Task: estimate the r2SCAN+SOC result for Pd6Sn2P (palladium tin phosphide) (P31m).
Answer: density of states N(E) averaged over approximately E_F ± 0.4 eV 0.263 states/eV per atom

Task: estimate the r²SCAN result for a neutral Mo vacancy (14-fold site) in Ti2TaMo6 (C2/m) (27-atom cell).
Answer: density of states N(E) averaged over approximately E_F ± 0.4 eV 0.922 states/eV per atom

Task: estimate the GGA-PBEsol result for AgZn2AlS4 (silver zinc aluminum sulfide) (I-42m).
Answer: total (electronic + ionic) dielectric constant 8.9

Q: What does LDA give for intermetallic Ni3AgSn2Bi (Cm)?
A: The density of states N(E) averaged over approximately E_F ± 0.2 eV is 0.558 states/eV per atom.

Q: What does vdW-DF-cx give for Cr3Si-type Nb3Rh?
A: The density of states N(E) averaged over approximately E_F ± 0.4 eV is 0.933 states/eV per atom.

Q: What does HSE give for substitutional gallium on the silicon site in HfRu2Si2 (hafnium ruthenium silicide) (I4/mmm) (1 of 10 replaced)?
A: The substitutional energy is 1.46 eV.

Q: What does HSE03+SOC give for a 2D sheet of ZrSe2I2 (C2/m) (layer number N = 1)?
A: The electron affinity χ is 4.27 eV.

Task: estimate the GGA-PBEsol result for the (11-20) surface of LaNi2In (R-3m) (11.1 Å film).
Answer: density of states N(E) averaged over approximately E_F ± 0.2 eV 0.775 states/eV per atom

Q: What does PBEsol+DMFT give for substitutional tungsten on the zirconium site (site 1 of 2) in ordered Hf0.25Zr0.5Ti0.25N (P4mm) (1 of 8 replaced)?
A: The largest long-lived d-shell local moment in the paramagnetic state is 0.133 μB and the max. instantaneous d moment is 1.444 μB.

Task: estimate the r²SCAN result for a neutral gold-on-platinum antisite defect in intermetallic Ba6Pt2Au (P-31m) (27 atoms per supercell).
Answer: density of states N(E) averaged over approximately E_F ± 0.4 eV 0.709 states/eV per atom

Task: estimate the r²SCAN result for a neutral rhodium-site vacancy (site 3 of 3) in intermetallic Rh5Sn (Cmmm) (36 atoms per supercell).
Answer: average outward displacement of the defect's nearest neighbors -0.024 Å and max. displacement of host atoms 0.060 Å

Task: estimate the r²SCAN result for Hf2NbC3 (I4/mmm).
Answer: cell parameter a 3.241 Å, length of lattice vector c 13.71 Å, ρ_calc 11.21 g cm⁻³, mean NN distance 2.262 Å and minimum atomic pair distance r_min 2.249 Å

Q: What does GGA-PBEsol give for a (001) slab of ZnO (zinc monoxide) (Pnma) (5.2 Å thick film)?
A: The γ_surf is 0.46 J m⁻².

Q: What does HSE give for a (001) slab of CaZnP (calcium zinc phosphide) (C2/m) (18.8 Å thick film)?
A: The ionization energy is 3.10 eV.

Q: What does LDA give for substitutional silver on the manganese site in MnBi2S4 (manganese bismuth sulfide) (I41/amd) (1 of 4 replaced)?
A: The total spin moment m_s of the cell is 4 μB and the largest local magnetic moment (spin contribution) is 4.386 μB.

Task: estimate the GGA-PBEsol result for BaCaZnAs2 (barium calcium zinc arsenide) (Cmc21).
Answer: cell volume per atom 25.9 A^3/atom